Computed values

crystal; space group; theory; result
PuNiCeO6; P-31c; r²SCAN+U shifted to the HSE06 gap; "calculated onset above band gap 0.05 eV; onset of direct absorption at 10 per μm 2.99 eV; direct absorption at 589 nm 0.00 per μm; efficiency of an ideal solar cell 0.5 μm thick by direct absorption 13.5 %"
SnAlAg2; P4/mmm; r2SCAN; "reflectance (450 nm) 79 %; reflectance (550 nm) 75 %; reflectance (633 nm) 76 %; reflectance (650 nm) 76 %"